Simulation summary

formula, symmetry, case, method, remark, result
HfN₄TiV₂, #160, "(112̄0) facet, slab thickness = 7.5 Å", HSE06, doubtful: it includes the strain energy of another functional's geometry, surface energy 2.17 J/m2
K2NaTiOF5, I4mm, "(100) surface, 11.7 Å film", HSE06, -, electron affinity 2.05 eV
In₃Sc₂Sr, #123, -, MACE-MPA-0 (machine-learned potential), -, elastic constant C44 36.34 GPa; Poisson's ratio (Hill average) 0.327
Sn4GeS5Se5, -, "neutral S vacancy (site 2 of 5) in a sheet, 30-atom cell", PBEsol, -, theoretical widest gap near the Fermi level 0.734 eV; theoretical gap between filled and empty levels 0.734 eV
ordered Mg₀.₂Zn₀.₈Se, #82, "(100) facet, slab thickness = 13.5 Å", HSEsol, -, theoretical band gap 2.03 eV
K2Mn3S4, P2/c, "neutral H interstitial, 36-atom cell", HSE06, not the ground state, theoretical widest gap near the Fermi level 1.671 eV; theoretical gap between filled and empty levels 1.671 eV; net spin moment of the cell 59 μB; largest spin moment on one atom 4.469 μB
CoPt₂Zr, -, "slab model of the (100) surface, film thickness ca. 8 Å, Miller indices {110} in the underlying tetragonal lattice, Ni substitution at the outermost Co positions", HSE06, -, density of states within about 0.2 eV of the Fermi level 0.379 states/eV per atom; spin polarisation near the Fermi level -34.46 %; largest spin moment on one atom 2.106 μB
IrPd₃Pt₄, #12, "neutral antisite Pd on the Ir sublattice (PdIr), cell size N_atoms = 32", mBEEF, -, density of states within about 0.4 eV of the Fermi level 1.444 states/eV per atom